compound & space group & system & theory & remark & result \\
\hline
Ti-Al compound TiAl₆ & C2/m, monoclinic & (1 0 0) face, 9.5 Å thick film & TM & doubtful: it includes the strain energy of another functional's geometry & surface energy 1.29 J/m² \\
V2Co2Zn & P4/mbm & - & DFT (PBEsol) & - & lattice constant a 6.725 Å; lattice constant c 2.650 Å; density 7.903 g/cm³; mean distance to the nearest neighbour 2.405 Å; shortest distance between two atoms 2.346 Å \\
Rh₅Ge₂Si & Pbam, orthorhombic & (1 0 0) face, 13.4 Å thick film & EV93 & - & work function 3.95 eV \\
Ba5Sr4 & I4/mmm & (100) surface, 21.5 Å film & HSE06 hybrid DFT & - & density of states within about 0.2 eV of the Fermi level 1.158 states/eV per atom \\
Co5NiAl6 & P2/m & (100) surface, 6.0 Å film & MEAM (force field) & - & surface energy 1.71 J/m² \\
MoWSe₂Te₂ & - & neutral V_Te in a sheet, 36-site supercell & HSE06 hybrid DFT & doubtful & electron affinity 3.94 eV \\
Ag-Cu compound Ag₈Cu & R3̄, rhombohedral & (0001) face, 13.8 Å thick film & r2SCAN+SOC & - & density of states within about 0.2 eV of the Fermi level 0.308 states/eV per atom \\
Cu-Al compound Cu₄Al & P2₁3, cubic & Pb_Al, x_Pb = 25% & r2SCAN meta-GGA & - & lattice constant a 6.357 Å; mean distance from the doped site to its 12 nearest neighbours 2.700 Å; change in volume per atom 5.344 % \\
calcium copper aluminum germanide (Ca₂Cu₃AlGe₄) & P4̄m2, tetragonal & - & r2SCAN+rVV10 & - & density of states within about 0.4 eV of the Fermi level 0.270 states/eV per atom \\
Co-Pd-Ni compound Co₂Pd₃Ni₃ & Cm, monoclinic & Ag_Pd (next to 2 Co, 5 Ni and 5 Pd), sublattice concentration 1/9 & r2SCAN+rVV10 & - & density of states within about 0.4 eV of the Fermi level 0.984 states/eV per atom; spin polarisation near the Fermi level -70.71 %; net spin moment of the cell 21.01 μB; largest spin moment on one atom 2.143 μB \\
Co-Ni-Cu-Al compound CoNiCuAl₃ & P4mm, tetragonal & - & r2SCAN meta-GGA & - & density of states within about 0.2 eV of the Fermi level 0.282 states/eV per atom; spin polarisation near the Fermi level 16.42 %; largest spin moment on one atom 0.661 μB \\
magnesium manganese indium selenide (MgMnIn₄Se₈) & R3m, rhombohedral & - & r2SCAN meta-GGA & - & magnetic moment 0.36 μB per atom \\
VHf₂S₄Se₂ & C2/m, monoclinic & 2D sheet, 1L & rVV10 & - & density of states within about 0.2 eV of the Fermi level 0.469 states/eV per atom; spin polarisation near the Fermi level 89.20 %; largest spin moment on one atom 1.102 μB \\
Zn₅Se₂Te₃ & Imm2, orthorhombic & (1 0 0) face, 4.2 Å thick film & DFT (PBEsol) & - & electron affinity 3.11 eV \\
Hf-Pt-Zn compound Hf₂Pt₉Zn & P4/mmm, tetragonal & Ti_Hf, sublattice concentration 1/8 & PET-MAD-S 1.6 (machine-learned potential) & - & substitution energy 0.88 eV \\
magnesium actinium rhenium oxide (MgAcReO₆) & P312, trigonal & - & HSE06 hybrid DFT & - & calculated smallest direct gap 3.195 eV; hole mass (harmonic mean over directions) 2.083 m_e \\
Ge₃Sn₃Si₂ & Cm, monoclinic & - & HSE06 hybrid DFT & - & calculated band gap 0.64 eV \\
calcium carbide (CaC₆) & P6₃/mmc, hexagonal & Zr_Ca, sublattice concentration 1/8 & HSE06 hybrid DFT & doubtful & substitution energy 0.97 eV \\
Ni-Au-Ag compound NiAu₄Ag & P4/mmm, tetragonal & (1 0 1) face, 11.1 Å thick film & r2SCAN meta-GGA & - & work function 4.96 eV \\
Ca-Au-Ag compound Ca₆AuAg & I4/mmm, tetragonal & (1 0 0) face, 10.4 Å thick film & DFT (PBEsol) & - & density of states within about 0.2 eV of the Fermi level 0.889 states/eV per atom \\
sodium beryllium phosphide (NaBeP) & P6̄m2, hexagonal & (112̄0) face, 9.1 Å thick film & HSE06 hybrid DFT & - & electron affinity 3.05 eV \\
Y-Ag-Sn compound Y₂Ag₂Sn & P4/mbm, tetragonal & - & PET-OMat-S (machine-learned potential) & - & elastic constant C44 30.10 GPa; Poisson's ratio (Hill average) 0.333; longitudinal speed of sound in a polycrystal 3.796 km/s; transverse speed of sound in a polycrystal 1.901 km/s; elastic Debye temperature 219.8 K \\
AsP & P3m1, trigonal & neutral V_As, 36-atom supercell, As-rich conditions & HSE06+D3(BJ) & doubtful: it includes the strain energy of another functional's geometry & formation energy 2.85 eV \\
L12 Pt₃Ti & - & Sn_Ti, x_Sn = 12.5% & DFT (PBEsol) & - & density of states within about 0.4 eV of the Fermi level 0.662 states/eV per atom \\